First-principles data

r²SCAN+rVV10 run on Ge₁₆As₁₈P₇Se₅₉ glass (remark: a learned potential made the glass) finished: optical relative permittivity ε_opt = 7.04, static dielectric constant = 9.52
r²SCAN+rVV10 run on Si₀.₆₉Mg₀.₃₁O₀.₄₆₁N₀.₈₁₉ glass (remark: a learned potential made the glass) finished: optical relative permittivity ε_opt = 3.50, static dielectric constant = 9.24
r²SCAN+rVV10 run on amorphous Zr69Si25Hf6 oxide (remark: a learned potential made the glass) finished: optical relative permittivity ε_opt = 4.15, static dielectric constant = 18.0
r²SCAN+rVV10 run on Si₀.₈₄Ba₀.₀₆B₀.₀₅Y₀.₀₅O₁.₃₂₈N₀.₃₇₅ glass (remark: a learned potential made the glass) finished: optical relative permittivity ε_opt = 2.60, static dielectric constant = 5.70
r²SCAN+rVV10 run on amorphous Al54Si46 oxide (remark: a learned potential made the glass) finished: optical relative permittivity ε_opt = 2.49, static dielectric constant = 6.15
r²SCAN+rVV10 run on amorphous Ga29As21Ge11Se39 (remark: a learned potential made the glass) finished: optical relative permittivity ε_opt = 9.33, static dielectric constant = 14.1
r²SCAN+rVV10 run on Al₀.₇Zr₀.₂₄Si₀.₀₆O₀.₆₆N₀.₆₆ glass (remark: a learned potential made the glass) finished: optical relative permittivity ε_opt = 4.36, static dielectric constant = 14.7
r²SCAN+rVV10 run on Si₃₀N₂₀O₁₀H₄₀ glass (at.%, ρ = 2.102 g/cm³) (remark: a learned potential made the glass) finished: optical relative permittivity ε_opt = 3.27, static dielectric constant = 5.33